Computed values

| Formula | Theory | Remark | Electron tunneling barrier [eV] |
|---|---|---|---|
| a-Hf0.7La0.3O1.35N0.34 on gallium nitride | r2SCAN with hybrid band edges | a learned potential made the glass; this method failed a lab check: barrier for electrons | 1.268 |